Calculated properties

We ran DFT (LDA) on Zn-Si co-doped wurtzite GaN with 16.7% Zn and 16.7% Si on the cation sites (film orientation (0001), +2% biaxial strain, Ga32Zn8Si8N48 simulation cell, one quasi-random structure) (remark: not checked against measurements) and found that its unit-cell parameter a is 3.186 Å and its c lattice parameter is 5.041 Å.

When Ru/Pt(111) (single adatom) (no chemical reaction with the support) is calculated with r2SCAN+rVV10 (remark: this method missed its lab check; includes a change of the slab's own moment; the program warned about an electronic state), the E_bind vs. free atom (> 0 if bound) is 4.82 eV.

We ran DFT-r2SCAN on a V_O–Y complex (2 Y in place of 2 Hf adjacent to the vacancy) near the HfO2/InGaZnO4 interface (both amorphous) (at a depth of 0.0 Å in amorphous HfO2 from interface 1) (remark: one site in one model; includes a wider rearrangement of the stack; a lower structure may be missing; a nearby site is lower; a lower state of another sort isn't counted; not checked against measurements) and found that its passivation reaction energy (negative if exothermic) exchanging atoms with hcp Y and hcp Hf (Fermi level at mid-gap of amorphous InGaZnO4) is 3.53 eV.

When N_O in amorphous In-Ga-Zn-O (In:Ga:Zn = 1:1:2) (O site, first coordination shell in the undefected structure: 2 Zn (1.92, 1.95 Å) + 1 In (2.11 Å)) is calculated with DFT-r2SCAN (remark: a learned potential made the glass; not checked against measurements, and a related check on crystals missed; a single hole may be bound too weakly; one site in one model; includes a lasting rearrangement of the glass), the effective U of the defect is -0.26 eV.